According to transition-state theory on r2SCAN+rVV10, the reaction RuCp2 → C10H9Ru* + H* (by C-H scission; RuCp2 = bis(cyclopentadienyl)ruthenium) at a full inhibitor layer of butanethiol (bound by BuSH → C4H9S* + ½ H2; 6.1 per nm²), less one molecule per cell, on clean (111) surface of copper (1.48 nm² cell, gas at 10 Pa) (remark: not checked against measurements; assumes that the H is carried off; with estimated vibrations) has a log10 of the net rate per site in s⁻¹ at 150 °C, ignoring competing reactions of -19.7, a log10 of the net rate per site in s⁻¹ at 250 °C, ignoring competing reactions of -15.9 and a log10 of the net rate per site in s⁻¹ at 350 °C, ignoring competing reactions of -13.3.
According to r2SCAN+rVV10, polar orthorhombic HfO2 (space group 29) with cation-site Pb at 9.38% and compensating O vacancies on 4.69% of the O sublattice (stress-free, one quasi-random Hf29Pb3O61 cell) has a Bader charge of Pb (average) of 1.36 e, a Bader charge of Hf (average) of 2.72 e and a Bader charge of O (average) of -1.36 e.